DFT-HSE06 predicts that Ca3PBr2Cl [P4/mmm] has a formation energy of -2.01 eV per atom. MACE-MPA-0 (machine-learned potential) gives Sn6AsTe3S2 [C2/m] a formation energy of -0.28 eV per atom.